H-terminated Si(110) (apart from the reaction site), band of the Si-H stretch of SiH bonded to three Si (2 modes per cell) at the reacting site after the step SiH3Cl(g) → SiH3* + Cl* (at two bonded surface atoms (bare Si and bare Si)), supercell cross-section 1.3 nm² by rev-vdW-DF2 (remark: the product may have lower forms) → harmonic band position averaged over modes with intensities as weights 2095 1/cm
gas-phase dissociative ionization e⁻ + BH(OMe) → B(OMe) + H⁺ + 2 e⁻ by ωB97M-V//ωB97X-D3(BJ) (remark: not checked against measurements) → thermochemical threshold at 0 K 15.68 eV
unsupported 5-cation-layer slab model of the (110) surface of cubic fluorite CeO$_2$ (Fm-3m), before adsorption by r²SCAN+rVV10 (remark: not checked against measurements) → mean bond distance from surface O to its 3 nearest-neighbor cations 2.31 Å, average Bader charge of surface O_3c -1.16 e
a shorted capacitor of polar (Pca21) Hf0.5Zr0.5O2 (001) between Rh(110) electrodes, 8 cation planes thick, ordered alloy, fcc Rh strained to fit the film, abrupt single-domain model, polarization counted from cubic fluorite, polarized from bottom to top, with one O vacancy in the outermost layer at the top interface, one per 79 Å², neutral cell, planes counted from the interface that the polarization points away from by r²SCAN+rVV10 (remark: not checked against measurements) → mean Bader charge per cation in cation plane 1 2.59 e, mean Bader charge per cation in cation plane 2 2.67 e, mean Bader charge per cation in cation plane 3 2.67 e, mean Bader charge per cation in cation plane 4 2.67 e, mean Bader charge per cation in cation plane 5 2.67 e, mean Bader charge per cation in cation plane 6 2.67 e
first transition state in the aqueous cleavage of the Si-Si bond of SiH-Si across the dimer of a nine-atom cage cut from Si(100) and capped with H (a cluster model of silicon) by water, 3 further explicit waters, in pure water, direct path with no adduct; at this point: Si-O forms, Si-Si breaks and H transfer by ωB97M-V/SMD//B3LYP-D4 → Wiberg index of the scissile Si–Si bond to the leaving group 0.48, intrinsic atomic orbital partial charge on the central silicon atom 0.48 e, IAO partial charge of the leaving silicon atom -0.24 e, forming-bond Si–O Wiberg index 0.43
Al$_3$Ti (I4/mmm), Cl bound to the Al vacancy, most stable Al vacancy site, Cl with 4 Ti and 8 Al neighbors by r2SCAN → shortest chlorine-titanium distance 2.55 Å, shortest chlorine-aluminum distance 2.99 Å, d(Cl–V_Al) with the vacancy at the nearest ideal Al site 0.00 Å
precursor complex in the gas-phase ligand metathesis of WOF4 with AlCl3 giving WOClF3 and AlCl2F, singlet state by r²SCAN-D4//ωB97X-D3(BJ) (remark: not checked against measurements) → H − H(separated reactants) at 298 K -83.6 kJ mol⁻¹
electron-induced loss of a singly charged hydrogen cation from gas-phase PH$_3$ leaving neutral PH$_2$ and 2 free electrons by B2GP-PLYP-D3(BJ)//ωB97X-D3(BJ) (remark: not checked against measurements) → thermochemical threshold at 0 K 16.96 eV